{"compound": "orthorhombic Ta2Nb4AsP5", "space_group": "Imm2", "method": "PBEsol", "enthalpy of formation [eV/atom]": -1.01}